HSE06 gives the In_{Sb} (q = 0) defect (site 3 of 3) in In3AlAsSb3 in P3m1 (32-atom supercell) a density of states within about 0.4 eV of the Fermi level of 0.111 states/eV per atom.
HSE06 gives the Sn_{Ge} (q = 0) defect (site 1 of 3) in ordered Sn0.5Ge0.5 in P-6m2 (36-atom supercell) a calculated gap between filled and empty levels of 0.000 eV.
PBEsol predicts that ZrMoN in P4/nmm has a volume of 13.2 Å³/atom.
HSE06 predicts that the V_{Au} (q = 0) defect in AuGa2Se4 in P-42m (28-atom supercell) has a density of states within about 0.4 eV of the Fermi level of 0.197 states/eV per atom.
r2SCAN gives Cd4SnS3Te2 in R3m a density of states within about 0.2 eV of the Fermi level of 0.155 states/eV per atom.
PBEsol predicts that SnSiO4 in Cmmm has a calculated smallest direct gap of 2.144 eV.
PBEsol gives the (010) surface of CdHg4SeTe4 in Imm2 (6.8 Å film) a calculated smallest direct gap of 0.554 eV.
r2SCAN predicts that BaMgCu in P4/nmm has a density of states within about 0.4 eV of the Fermi level of 0.701 states/eV per atom.
HSE06 predicts that the V_{P} (q = 0) defect in RbCd4P2As in R-3m (32-atom supercell, elemental reference states) (remark: doubtful: it includes the strain energy of another functional's geometry) has a formation energy of 1.80 eV.
LDA predicts that ZrMo3S5Te3 in P3m1 has a density of states within about 0.4 eV of the Fermi level of 0.301 states/eV per atom and a largest spin moment on one atom of 0.001 μB.
LDA predicts that Ag8Al in I4/mmm has a density of states within about 0.4 eV of the Fermi level of 0.288 states/eV per atom.
r2SCAN gives L12 Pt3Ag a lattice constant a of 3.969 Å. Measurements on it find a = 3.89 Å (L1_2).